Calculated properties

Compound & Space group & Theory & Result \\
\hline
RbNaMnCl6 & P312 & r2SCAN+U+rVV10 shifted to the HSE06 gap & index of refraction at 589 nm for light polarized perpendicular to the c-axis 1.97; n$_{c}$(589 nm) 1.95 \\
CsCoC$_{4}$O$_{4}$ & I-4, no. 82 & HSE06 & calculated energy gap 5.06 eV \\
Ti$_{4}$C$_{3}$Sb & P6$_{3}$/mmc, no. 194 & r²SCAN & electric field gradient (EFG) V$_{zz}$ at antimony nuclei -27.0 ×10²¹ V/m²; electric field gradient asymmetry η at the antimony nucleus 0.00; Sb quadrupolar coupling constant C$_{Q}$ (absolute value) 355 MHz; highest nuclear quadrupole resonance frequency of antimony 106 MHz \\
LiAm(CO3)2 & C2/c & r²SCAN & formation energy per atom -2.17 eV per atom \\
Hf3Ir2Sn3 & P-62m & r²SCAN & Hf 5d PDOS per atom integrated over occupied states 3.1; E$_{F}$-referenced center of mass of the occupied Hf 5d partial DOS -3.18 eV; Ir 5d PDOS per atom integrated over occupied states 8.0; E$_{F}$-referenced center of mass of the occupied Ir 5d partial DOS -3.40 eV; Sn 5s PDOS per atom integrated over occupied states 1.3; E$_{F}$-referenced center of mass of the occupied Sn 5s partial DOS -8.14 eV \\
CrSb2F12 & P-1 & r2SCAN+U+rVV10 shifted to the HSE06 gap & refractive index (589 nm, 20° from c) 1.51; refractive index at 589 nm in a direction 14° from the b axis 1.52; 589 nm refractive index along an indicatrix axis inclined at 45° to a 1.61 \\
SrBi(CO$_{3}$)$_{2}$ & C2/c, no. 15 & r²SCAN & interband imaginary permittivity ε″ at 0.5 eV 0.29; interband imaginary permittivity ε″ at 0.75 eV 0.06; interband imaginary permittivity ε″ at 1 eV 0.03; interband imaginary permittivity ε″ at 1.25 eV 0.02; interband imaginary permittivity ε″ at 1.5 eV 0.01; interband imaginary permittivity ε″ at 2 eV 0.01 \\
Hf$_{4}$PdAl & I422, no. 97 & r²SCAN & CIELAB lightness L* 80; a* value 1; CIELAB b* 6; CIELAB chroma 6 \\
CuZnSb$_{2}$ & Amm2, no. 38 & r²SCAN & interband imaginary permittivity ε″ at 3 eV 9.2; interband imaginary permittivity ε″ at 5 eV 7.7 \\
Al$_{6}$Ge$_{5}$ & R-3c, no. 167 & r²SCAN & r²SCAN bandgap excluding SOC 0.68 eV \\
YVSeS$_{3}$ & P-1, no. 2 & r2SCAN+rVV10 & distance between the nearest vanadium and sulfur atoms 2.15 angstrom; distance between the nearest vanadium and selenium atoms 2.23 angstrom; distance between the nearest yttrium and sulfur atoms 2.77 angstrom \\
W$_{3}$Si$_{4}$ & I4/mmm, no. 139 & r²SCAN & mean net atomic charge of W from Bader analysis 0.12 e; mean net atomic charge of Si from Bader analysis -0.09 e \\
La$_{2}$YAl$_{3}$ & Cmmm, no. 65 & r²SCAN & optical absorption per unit volume of a small spherical particle in water between 400 and 700 nm 13 μm²/μm³; optical absorption per unit volume of a small spherical particle in water between 700 and 1350 nm 3.0 μm²/μm³ \\
YFe6Ge6 & Cmcm & r²SCAN & magnetic moment 0.00 Bohr magnetons per atom \\
Sr$_{3}$Zn$_{4}$Sn$_{4}$ & Immm, no. 71 & r²SCAN & mean atomic volume 26.6 Å³/atom \\
monoclinic NiCo$_{2}$Se$_{4}$ & - & r²SCAN & stiffness coefficient c$_{11}$ 109 GPa; stiffness coefficient c$_{12}$ 44.4 GPa; stiffness coefficient c$_{13}$ 44.0 GPa; stiffness coefficient c$_{22}$ 183 GPa; stiffness coefficient c$_{23}$ 68.9 GPa; stiffness coefficient c$_{33}$ 154 GPa \\
ZnGaAlTe$_{2}$Se$_{2}$ & C2, no. 5 & r2SCAN+rVV10 & formation energy per atom -0.66 eV per atom \\
In4AsP3 & P-43m & r2SCAN+rVV10 & K$_{0}$ 68 GPa \\
KTe$_{2}$F$_{9}$ & P-1, no. 2 & r2SCAN+rVV10 & K 3p PDOS per atom integrated over occupied states 6.0; K 3p-band center vs. VBM (occupied states) -9.97 eV; Te 5s PDOS per atom integrated over occupied states 1.6; Te 5s-band center vs. VBM (occupied states) -7.40 eV; Te 5p PDOS per atom integrated over occupied states 1.5; Te 5p-band center vs. VBM (occupied states) -4.49 eV \\
BaPbTeO$_{6}$ & P312, no. 149 & r²SCAN & shear elastic modulus 34.4 GPa; Young's modulus of elasticity 90.7 GPa; Poisson coefficient 0.32; density 6.29 g/cm³; B 76.6 GPa; universal anisotropic index 1.1 \\
AcBiCr$_{2}$O$_{6}$ & R3, no. 146 & r2SCAN+U & N$_{V}$ (300 K) 8.5e+20 cm^-3; energy separation to the next valence band of the same spin 0.04 eV; depth of the opposite-spin valence-band top below the VBM 0.02 eV \\
Ra$_{3}$Sc$_{2}$AmO$_{9}$ & P-3m1, no. 164 & r²SCAN & electron density-of-states effective mass 3.3 m_e; effective density of states in the conduction band at 300 K 1.5e+20 cm^-3; CB1–CB2 separation within the CBM spin channel 0.93 eV; absolute energy difference between the majority- and minority-spin conduction band edges 1.53 eV; hole effective mass 2.9 m_e; valence band DOS mass 1.8 m_e \\
Cs3Mn2Br8 & R-3m & r2SCAN+U+rVV10 & spin polarization of the current 100 % \\
CrP$_{4}$ & C2/m, no. 12 & r²SCAN & mean atomic volume 16.2 Å³/atom \\